Q: What does MS1 give for SrRu₂S₄O₂ [C2, no. 5]?
A: The density of electronic states g(E) within roughly 0.2 eV on either side of the Fermi level is 0.484 states/eV per atom.

Task: estimate the DFT-HSE06 result for Mg₃CuAl₃Si₂ [P6̄2m, no. 189].
Answer: density of electronic states g(E) within roughly 0.2 eV on either side of the Fermi level 0.251 states/eV per atom

Task: estimate the DFT (LDA) result for Si3CGe2 [I-4m2].
Answer: density of electronic states g(E) within roughly 0.2 eV on either side of the Fermi level 0.080 states/eV per atom

Q: What does DFT-HSE06 give for Zr₂ReRh [P4/mmm, no. 123] (cell parameters taken from Zr₂FeRh)?
A: The density of electronic states g(E) within roughly 0.2 eV on either side of the Fermi level is 0.233 states/eV per atom.

Q: What does DFT-PBEsol give for NbNi3 [Pmmn] (+1% uniaxial strain along [010])?
A: The density of electronic states g(E) within roughly 0.2 eV on either side of the Fermi level is 0.665 states/eV per atom, the strain energy per atom is 1.146 meV per atom and the uniaxial stress (+ tensile, − compressive) is 2.978 GPa.

Task: estimate the r2SCAN+SOC result for FeTe [P63/mmc].
Answer: density of electronic states g(E) within roughly 0.2 eV on either side of the Fermi level 0.886 states/eV per atom, largest local magnetic moment (spin contribution) 2.850 Bohr magnetons and largest magnitude of the atomic orbital moment μ_L 0.055 Bohr magnetons
When FeTe (P4/nmm) is measured, the ordered moment is 2 μB (for Fe).

Task: estimate the DFT-PBEsol result for Bi₃GaP₄ [Pm, no. 6] (cell parameters taken from In₃GaP₄).
Answer: density of electronic states g(E) within roughly 0.2 eV on either side of the Fermi level 0.350 states/eV per atom

Task: estimate the DFT-r2SCAN result for NbRu2Al [Fm-3m] (+1.6% uniaxial strain along [001]).
Answer: density of electronic states g(E) within roughly 0.2 eV on either side of the Fermi level 0.044 states/eV per atom, strain energy per atom 4.063 meV per atom and uniaxial stress (+ tensile, − compressive) 5.531 GPa

Task: estimate the DFT-PBEsol result for NiCuIn4 [P4/mmm].
Answer: density of electronic states g(E) within roughly 0.2 eV on either side of the Fermi level 0.349 states/eV per atom

Task: estimate the MS2 result for Ta₂WTi [Fm3̄m, no. 225] (cell parameters taken from Ta₂WCu).
Answer: density of electronic states g(E) within roughly 0.2 eV on either side of the Fermi level 1.316 states/eV per atom and mean Fermi speed 5.057 10⁵ m/s

Q: What does vdW-DF3-opt1 give for V5Mo2 [I4/mmm]?
A: The density of electronic states g(E) within roughly 0.2 eV on either side of the Fermi level is 1.179 states/eV per atom.

Task: estimate the AM05 result for NbW [Pm3̄m, no. 221].
Answer: density of electronic states g(E) within roughly 0.2 eV on either side of the Fermi level 0.592 states/eV per atom, mean Fermi speed 8.165 10⁵ m/s, Drude plasma energy ħω_p averaged over directions 8.372 eV, direction-averaged ρλ 6.646 10⁻¹⁶ Ω m² and ΔE (vs. Cmmm phase) 9.57 meV per atom

Task: estimate the DFT-HSE06 result for AgIn₂BiS₂ [I4̄m2, no. 119].
Answer: density of electronic states g(E) within roughly 0.2 eV on either side of the Fermi level 0.099 states/eV per atom

Q: What does DFT-r2SCAN give for LaAuSb₂ [P4/nmm, no. 129]?
A: The density of electronic states g(E) within roughly 0.2 eV on either side of the Fermi level is 0.248 states/eV per atom.

Task: estimate the r2SCAN+rVV10 result for ZrCoGe₂ [P4/nmm, no. 129].
Answer: density of electronic states g(E) within roughly 0.2 eV on either side of the Fermi level 0.442 states/eV per atom

Q: What does r2SCAN+rVV10+SOC give for Si₂S₃ [R3̄m, no. 166]?
A: The density of electronic states g(E) within roughly 0.2 eV on either side of the Fermi level is 0.167 states/eV per atom.

Q: What does PBEsol+SOC give for Ga₄AlN₄As [Imm2, no. 44]?
A: The density of electronic states g(E) within roughly 0.2 eV on either side of the Fermi level is 0.098 states/eV per atom.

Task: estimate the HSEsol+SOC result for La₂AlSi [Pmc2₁, no. 26].
Answer: density of electronic states g(E) within roughly 0.2 eV on either side of the Fermi level 0.736 states/eV per atom

Task: estimate the OFR2 result for WNi2 [Immm].
Answer: density of electronic states g(E) within roughly 0.2 eV on either side of the Fermi level 0.592 states/eV per atom and mean Fermi speed 4.198 10⁵ m/s

Q: What does DFT-HSE06 give for MgHfCu₄Zn₂ [P4/mmm, no. 123]?
A: The density of electronic states g(E) within roughly 0.2 eV on either side of the Fermi level is 0.268 states/eV per atom.

Task: estimate the DFT-PBEsol result for BaSrIrGa [R3m, no. 160].
Answer: density of electronic states g(E) within roughly 0.2 eV on either side of the Fermi level 0.797 states/eV per atom, mean Fermi speed 2.622 10⁵ m/s, G_H 6.94 GPa, aggregate Young's modulus Y (VRH) 19.00 GPa, elastic modulus C11 61.47 GPa and elastic modulus C12 41.33 GPa

Q: What does vdW-DF3-opt2 give for Pd5InGe [P4/mmm]?
A: The density of electronic states g(E) within roughly 0.2 eV on either side of the Fermi level is 0.315 states/eV per atom.

Q: What does optB86b-vdW give for NaZn₄As₃ [R3̄m, no. 166]?
A: The density of electronic states g(E) within roughly 0.2 eV on either side of the Fermi level is 0.051 states/eV per atom.

Q: What does DFT (LDA) give for 1T-TaS2 [P-3m1] (+2.4% biaxial strain in the (0001) plane, other dimensions held)?
A: The density of electronic states g(E) within roughly 0.2 eV on either side of the Fermi level is 0.559 states/eV per atom, the mean Fermi speed is 4.920 10⁵ m/s, the strain energy per atom is 14.11 meV per atom and the average in-plane normal stress (+ tensile, − compressive) is 4.910 GPa.

Task: estimate the DFT-PBEsol result for ZrGe [Cmcm, no. 63].
Answer: density of electronic states g(E) within roughly 0.2 eV on either side of the Fermi level 0.325 states/eV per atom and mean Fermi speed 4.366 10⁵ m/s

Task: estimate the DFT-r2SCAN result for LaRh2B2O [I4/mmm].
Answer: density of electronic states g(E) within roughly 0.2 eV on either side of the Fermi level 0.336 states/eV per atom

Q: What does DFT-r2SCAN give for Hf₂PtPd [Cmmm, no. 65]?
A: The density of electronic states g(E) within roughly 0.2 eV on either side of the Fermi level is 0.825 states/eV per atom and the mean Fermi speed is 5.443 10⁵ m/s.

Task: estimate the DFT-r2SCAN result for Hf₄BN₃ [Pm3̄m, no. 221].
Answer: density of electronic states g(E) within roughly 0.2 eV on either side of the Fermi level 0.262 states/eV per atom

Task: estimate the DFT-r2SCAN result for CuNi₄Zn₅ [P4/mmm, no. 123].
Answer: density of electronic states g(E) within roughly 0.2 eV on either side of the Fermi level 0.318 states/eV per atom

Q: What does DFT-HSE06 give for Ag2CuSiTe4 [I-42m] (+3% uniaxial strain along [001], other dimensions held)?
A: The density of electronic states g(E) within roughly 0.2 eV on either side of the Fermi level is 0.419 states/eV per atom, the strain energy per atom is 5.195 meV per atom and the uniaxial stress (+ tensile, − compressive) is 1.900 GPa.

Task: estimate the r2SCAN+D3(BJ)-ATM result for Zr₃W [Immm, no. 71].
Answer: density of electronic states g(E) within roughly 0.2 eV on either side of the Fermi level 0.977 states/eV per atom and mean Fermi speed 3.910 10⁵ m/s

Task: estimate the r2SCAN+rVV10+SOC result for PdPtH₆ [R3̄, no. 148].
Answer: density of electronic states g(E) within roughly 0.2 eV on either side of the Fermi level 0.130 states/eV per atom